Computed values

Crystal  Symmetry  experiment  Method  Result
lonsdaleite (C)  P6$_3$/mmc, hexagonal  C (diamond, Fd-3m): electron mass = 0.386 m_e (single crystal, conductivity, time-resolved cyclotron resonance)  PBE  CBM effective mass 0.38 m0
In$_2$Ga$_5$P$_2$Sb$_5$  Cm, monoclinic  -  PBEsol  heat of formation -0.12 eV atom⁻¹